Ru (10-13) grain boundary; PET-MAD (a learned potential); boundary energy 0.623 J/m²; excess volume 0.125 Å
B_Ge on the film side of the a-Ti0.50(Si,Ge)0.50/Si0.5Ge0.5 contact (wide sample 3, site 3, neighbors: 4 Ti + 3 Si); HSE06 with spin–orbit coupling; segregation energy from the bulk -1.22 eV; shift of the electron barrier -0.0623 eV
B-on-Si defect in atomic layer 3 (site 2, next to 4 Si atoms) of the Si/amorphous Ti0.50Si0.50 junction, sample 26; r2SCAN (VASP, relaxed); segregation energy from the bulk -0.786 eV; shift of the electron barrier 0.314 eV; volume added by the dopant -11.8 Å³
Si hopping along Si³⁺-O-Si⁴⁺ at a Si(110)/SiO2 interface, model A (across 1: Si-O-Si 125°) at -3.0% strain; PET-MAD (a learned potential); formation energy relative to the atom in crystalline Si 2.88 eV; energy change in the hop 0.455 eV